DFT results

RPBE gives diffusion of the N vacancy along the Σ5 (210)[001] symmetric tilt grain boundary in rock-salt TiN (remark: not checked against measurements) an energy change on moving the defect from bulk TiN to the boundary (negative if energetically favourable) of 0.00 eV.